Relaxed structures from a DFT study of the reaction CoCl2* → CoCl* + Cl* on Si-terminated CoSi2(111) precovered with 10.8 H per nm²

They can include metastable forms and reference structures, such as a clean host or a free molecule. Learned potentials proposed many of the starting structures, and made any amorphous part.

A slab (Co36H12Si72), relaxed in rev-vdW-DF2 with the first 54 atoms held:
120
Lattice="11.3475 0 0 -5.6737 9.8272 0 0 0 25" pbc="T T F"
Si 0 2.184 6
Si 3.783 2.184 6
Si 7.565 2.184 6
Si -1.891 5.46 6
Si 1.891 5.46 6
Si 5.674 5.46 6
Si -3.782 8.735 6
Si 0 8.735 6
Si 3.783 8.735 6
Co 1.891 1.092 6.772
Co 5.674 1.092 6.772
Co 9.456 1.092 6.772
Co 0 4.368 6.772
Co 3.783 4.368 6.772
Co 7.565 4.368 6.772
Co -1.891 7.643 6.772
Co 1.891 7.643 6.772
Co 5.674 7.643 6.772
Si 0 0 7.544
Si 3.783 0 7.544
Si 7.565 0 7.544
Si -1.891 3.276 7.544
Si 1.891 3.276 7.544
Si 5.674 3.276 7.544
Si -3.783 6.552 7.544
Si 0 6.552 7.544
Si 3.783 6.552 7.544
Si 1.891 1.092 9.088
Si 5.674 1.092 9.088
Si 9.456 1.092 9.088
Si 0 4.368 9.088
Si 3.783 4.368 9.088
Si 7.565 4.368 9.088
Si -1.891 7.643 9.088
Si 1.891 7.643 9.088
Si 5.674 7.643 9.088
Co 0 0 9.861
Co 3.783 0 9.861
Co 7.565 0 9.861
Co -1.891 3.276 9.861
Co 1.891 3.276 9.861
Co 5.674 3.276 9.861
Co -3.783 6.552 9.861
Co 0 6.552 9.861
Co 3.783 6.552 9.861
Si 0 2.184 10.633
Si 3.783 2.184 10.633
Si 7.565 2.184 10.633
Si -1.891 5.46 10.633
Si 1.891 5.46 10.633
Si 5.674 5.46 10.633
Si -3.782 8.735 10.633
Si 0 8.735 10.633
Si 3.783 8.735 10.633
Si -1.876 3.264 12.189
Si 1.903 3.268 12.182
Si 5.684 3.27 12.18
Si -3.772 6.545 12.186
Si 0.012 6.544 12.182
Si 3.794 6.545 12.182
Si -5.671 9.825 12.174
Si -1.881 9.821 12.186
Si 1.909 9.82 12.189
Co 3.783 2.169 12.944
Co -1.889 5.448 12.944
Co 1.911 5.447 12.945
Co 5.686 5.466 12.944
Co -3.774 8.73 12.927
Co 0.011 8.738 12.944
Co 0.018 2.184 12.955
Co 7.58 2.175 12.959
Co 3.791 8.719 12.955
Si 1.888 1.088 13.719
Si 5.684 1.097 13.72
Si 9.472 1.082 13.706
Si 0.014 4.369 13.703
Si 3.794 4.36 13.701
Si 7.566 4.356 13.72
Si -1.882 7.638 13.7
Si 1.897 7.63 13.703
Si 5.675 7.647 13.719
Si 3.725 2.172 15.232
Si -1.93 5.412 15.236
Si 5.654 5.515 15.232
Si -3.765 8.725 15.195
Si 0.021 8.792 15.236
Si 7.638 2.141 15.271
Si 0.016 2.26 15.262
Si 1.942 5.43 15.263
Si 3.724 8.684 15.262
Co 9.518 1.056 16.014
Co 3.82 4.346 16.02
Co 0.003 4.418 16.022
Co -1.891 7.642 16.02
Co 1.848 7.615 16.021
Co 1.886 1.068 16.083
Co 5.662 1.129 16.063
Co 7.527 4.359 16.063
Co 5.691 7.66 16.083
Si 5.661 3.283 16.58
Si -3.748 6.557 16.609
Si -0.047 6.578 16.617
Si -5.665 9.821 16.586
Si -1.879 9.794 16.609
Si -1.882 3.27 16.782
Si 1.89 3.295 16.795
Si 3.764 6.542 16.795
Si 1.9 9.821 16.782
H 1.236 0.729 17.517
H 10.069 0.739 17.48
H 5.647 1.841 17.509
H 4.379 4.023 17.479
H 6.902 4.015 17.509
H 0.007 5.071 17.482
H 1.285 7.286 17.481
H 5.66 8.392 17.518
H 7.6 0.001 18.286
H 9.472 3.245 18.286
H 1.877 3.309 18.3
H 3.745 6.547 18.3
